1. Cd$_4$Sc [I4/m, #87], uniaxially strained by -3% along [001], zero transverse strain: DFT (PBEsol) total density of states (TDOS) at E$_F$ 0.537 states/eV per atom, stress along the uniaxial loading direction (positive for tension) -3.622 GPa
2. NaAuCl2 [Amm2]: DFT (PBE) density of states within about 0.2 eV of the Fermi energy 0.086 states/eV per atom
3. ordered GeS$_{0.25}$Se$_{0.25}$Te$_{0.5}$ [Pm, #6]: DFT-LDA hole conductivity effective mass (directional harmonic mean) 0.520 mₑ
4. NbZrSrKO$_6$ [P4/nmm, #129], +2.25% (001) biaxial strain: HSE06@PBE calculated E$_g$ (direct) 2.959 eV
5. ordered W$_{0.5}$Mo$_{0.5}$SeTe [P2$_1$/m, #11], +0.8% (001) biaxial strain: PBE+D3(BJ) volume 22.9 Å^3/atom
6. MoW$_2$Si$_6$ [C2/m, #12]: DFT (PBEsol) formation energy from the elements -0.49 eV per atom
7. NbTiHfN$_3$ [Imm2, #44]: DFT (PBE) (remark: doubtful: it includes the strain energy of another functional's geometry) formation energy from the elements -1.45 eV per atom
8. wurtzite AlN: HSEsol calculated E$_g$ (direct) 5.336 eV [observed: band gap 6.2 eV (wurtzite, 300 K, direct)]
9. W2Mo2S5Se3, sheet, +3.6% uniaxial strain in its plane, at right angles to a shortest lattice vector: DFT (PBEsol) (remark: doubtful) CBM depth below vacuum 3.80 eV
10. WTiS2Te2 [P-6m2]: PBE+D3(BJ) magnetic moment per atom 0.04 μB per atom
11. ordered W$_{0.25}$Mo$_{0.75}$S$_2$ [Cm, #8], uniaxial strain ε = -2% along [010]: vdW-DF-cx volume 17.3 Å^3/atom
12. Ga2B3N3P2 [Cm]: DFT (PBE) formation energy from the elements -0.30 eV per atom